First-principles data

Compound	Symmetry	System	Theory	Remark	Result
Si5GeN8	Cc	-	HSE06@PBE	-	calculated minimum direct band gap 5.666 eV
Si5Ge2Sn3	Cm	+3% biaxial strain in the (001) plane	PBEsol	-	V/N 25.1 Å3/atom
IrCo2PdSi8	P4/mmm	-	PBE	-	formation enthalpy -0.42 eV atom⁻¹
hcp Co	-	-1% isotropic strain within the (0001) plane	PBE	doubtful	mean Fermi velocity ⟨v_F⟩ 3.507 10⁵ m/s